According to PET-OMAD-S (machine-learned potential), Zr6InSi [P-6m2] has a min. optical phonon freq. at Γ (imag. as negative) of 78.26 1/cm.

According to r2SCAN+rVV10, VSnTeS2Se [Cm] (on the lattice of NbSnTeS2Se) has a DOS near EF (about ±0.4 eV) of 0.462 states/eV per atom, a spin polarization near the Fermi level of 42.18 % and a highest spin magnetic moment among all atomic sites of 1.406 μ_B.

According to mBJ, zircon-type ScPO4 [I41/amd] (+1.6% uniaxial strain along [100]) (remark: doubtful) has a direction-averaged hole mass mh (harmonic mean) of 3.284 m_e.

At the r2SCAN+D3(BJ) level, AuCl3 (gold(III) chloride) [P21/c] (at 0.5 GPa) shows a calculated bandgap of 1.39 eV.